crystal, system, theory, remark, result
a bilayer of BiTeBr (Br-Bi-Te from the bottom) on BiTeBr (Te-Bi-Br from the bottom) in AbC AcB stacking, "sites lettered from the bottom, anions in capitals", LDA, not checked against measurements, valence band maximum relative to the vacuum above -5.820 eV; conduction band minimum relative to the vacuum above -4.370 eV
"monolayer of NbOI2-type TaOBrI (Br and I on alternate bridges, with the metals paired across Br)", relaxed from a polar start, HSE06 on r2SCAN+rVV10 geometries, not checked against measurements; it has no polar well, valence band maximum relative to the vacuum above (at X) -5.950 eV; conduction band minimum relative to the vacuum above (at Y) -4.188 eV
bilayer van der Waals heterostructure of MgCl2 on PtSe2 in the antiparallel AbC AcB configuration, "site letters run upward, cations lowercase and anions uppercase, layers constrained to equal in-plane lattice constants", r2SCAN+rVV10, not checked against measurements, valence band maximum relative to the vacuum above (at 0.10 of the way from Γ to K) -5.724 eV; share of the valence band maximum on layer 1 from the bottom 100 %; share of the valence band maximum on layer 2 from the bottom 0.00 %; conduction band minimum relative to the vacuum above (at 0.44 of the way from Γ to M) -4.170 eV; share of the conduction band minimum on layer 1 from the bottom 99 %; share of the conduction band minimum on layer 2 from the bottom 1 %
CuInP2S6-type CuLaP2Se6 monolayer, "relaxed from a polar start, dipole up", PBEsol, not checked against measurements; another form is lower than the polar one, valence band maximum relative to the vacuum above -5.662 eV; conduction band minimum relative to the vacuum above -4.185 eV
bilayer of GaSe-type Ga2SSe (S-Ga-Ga-Se from the bottom) on PtSe2 in AbC BaaB stacking, "site letters run upward, cations lowercase and anions uppercase, layers constrained to equal in-plane lattice constants", r2SCAN+rVV10, not checked against measurements, valence band maximum relative to the vacuum above (at 0.21 of the way from Γ to K) -5.549 eV; share of the valence band maximum on layer 1 from the bottom 69 %; share of the valence band maximum on layer 2 from the bottom 31 %; conduction band minimum relative to the vacuum above (at 0.72 of the way from Γ to K) -4.078 eV; share of the conduction band minimum on layer 1 from the bottom 99 %; share of the conduction band minimum on layer 2 from the bottom 1 %
AbbA BcA-stacked PtSSe/GaS heterobilayer with PtSSe on top (Se-Pt-S from the bottom), "site letters run upward, cations lowercase and anions uppercase, layers constrained to equal in-plane lattice constants", optB86b-vdW, not checked against measurements, valence band maximum relative to the vacuum above -6.502 eV; conduction band minimum relative to the vacuum above -4.966 eV
parallel bilayer PbBr2 (CdI2 prototype) in the laterally shifted AbC BcA stacking, "registry given bottom first, anions in caps", HSE06 on r2SCAN+rVV10 geometries, not checked against measurements, valence band maximum relative to the vacuum above (at 0.75 of the way from Γ to K) -7.540 eV; share of the valence band maximum on layer 1 from the bottom 50 %; share of the valence band maximum on layer 2 from the bottom 50 %; conduction band minimum relative to the vacuum above (at Γ) -3.973 eV; share of the conduction band minimum on layer 1 from the bottom 50 %; share of the conduction band minimum on layer 2 from the bottom 50 %
bilayer of H-WSTe (S-W-Te from the bottom) in AbA CbC stacking, "registry given bottom first, anions in caps", optB86b-vdW, not checked against measurements, valence band maximum relative to the vacuum above -3.361 eV; conduction band minimum relative to the vacuum above -3.210 eV
4-layer stack of WSi2N4 in AbBcBbA BcCaCcB CaAbAaC BcCaCcB stacking, "registry given bottom first, anions in caps", r2SCAN+rVV10, not checked against measurements, valence band maximum relative to the vacuum above (at Γ) -5.074 eV; share of the valence band maximum on layer 1 from the bottom 90 %; share of the valence band maximum on layer 2 from the bottom 10 %; share of the valence band maximum on layer 3 from the bottom 0.00 %; share of the valence band maximum on layer 4 from the bottom 0.00 %; conduction band minimum relative to the vacuum above (at K) -3.094 eV
bilayer of HfSSe (S-Hf-Se from the bottom) on HfSSe (Se-Hf-S from the bottom) in AcB CaB stacking, "registry given bottom first, anions in caps", r2SCAN+rVV10, not checked against measurements, valence band maximum relative to the vacuum above (at Γ) -6.144 eV; share of the valence band maximum on layer 1 from the bottom 40 %; share of the valence band maximum on layer 2 from the bottom 60 %; conduction band minimum relative to the vacuum above (at M) -5.051 eV; share of the conduction band minimum on layer 1 from the bottom 66 %; share of the conduction band minimum on layer 2 from the bottom 34 %
"1L In2SSe2 (α-In2Se3 prototype, bottom→top S-In-Se-In-Se)", "optimized from a polar initial structure, lower metal tetrahedrally and upper metal octahedrally coordinated", HSE06 on r2SCAN+rVV10 geometries, not checked against measurements; another form is lower than the polar one, valence band maximum relative to the vacuum above (at 0.26 of the way from Γ to M) -6.867 eV; conduction band minimum relative to the vacuum above (at Γ) -5.604 eV
monolayer boron phosphide on a polar monolayer of CuInP2Se6, "2×2 on 1×1 cells, the polar layer strained to fit, the polar layer's dipole away from boron phosphide, which lies on its side without the Cu", rev-vdW-DF2 with spin-orbit coupling, not checked against measurements, valence band maximum relative to the vacuum above (at K in the supercell's folded zone) -5.323 eV; share of the valence band maximum on layer 1 from the bottom 9 %; share of the valence band maximum on layer 2 from the bottom 91 %; conduction band minimum relative to the vacuum above (at Γ in the supercell's folded zone) -4.840 eV; share of the conduction band minimum on layer 1 from the bottom 98 %; share of the conduction band minimum on layer 2 from the bottom 2 %
2D heterojunction of monolayer ZrS2 and polar α-In2Se3-structured monolayer Al2Se3, "cells: 1×1 on 1×1, strained to fit: polar layer, polar-layer dipole: away from ZrS2, contact side: sixfold (CN = 6)", optB86b-vdW, not checked against measurements, valence band maximum relative to the vacuum above -6.409 eV; conduction band minimum relative to the vacuum above -5.480 eV
a bilayer of GaSe-type GaInS2 (S-Ga-In-S from the bottom) on HfSe2 in AbC AbbA stacking, "sites lettered from the bottom, anions in capitals, strained to a common lattice", optB86b-vdW, not checked against measurements, valence band maximum relative to the vacuum above -5.973 eV; conduction band minimum relative to the vacuum above -5.504 eV
bilayer WSSe with the Se–Se interface (S–W–Se/Se–W–S) and AbA BcB stacking, "-4% in-plane biaxial strain, sites labeled bottom to top, uppercase for anions and lowercase for cations", rev-vdW-DF2, not checked against measurements, valence band maximum relative to the vacuum above -5.898 eV; conduction band minimum relative to the vacuum above -4.575 eV
parallel bilayer of Bi2Se3 in AbCaB AbCaB stacking, "registry given bottom first, anions in caps", optB86b-vdW, not checked against measurements, valence band maximum relative to the vacuum above -5.810 eV; conduction band minimum relative to the vacuum above -5.181 eV